With r2SCAN meta-GGA, we obtain for hexagonal LuCo₃CuC in P6/mmm (-0.8% [0001] uniaxial strain) an average volume per atom of 11.6 Å^3/atom. Calculations on tetragonal CePtSi in I4₁md with rVV10+SOC yield an average volume per atom of 21.4 Å^3/atom.